clean (110) surface of molybdenum, surface Mo atom (bonded to 10 Mo, and to C of the adsorbate; 0.1 Å above the adsorbate-free surface's top heavy atom) beside intact adsorbed HCHO, coverage 0.89 per nm² by r²SCAN ΔSCF on r²SCAN+rVV10 geometries → core-level Mo 3d5/2 binding energy (from the Fermi level, calibrated to one measured line) 227.78 eV, core-level Mo 3d5/2 binding-energy shift (relative to the substrate's own line) -0.12 eV, initial-state part of the Mo 3d5/2 shift (relative to the substrate's own line) 0.00 eV, final-state (screening) part of the Mo 3d5/2 shift (relative to the substrate's own line) -0.12 eV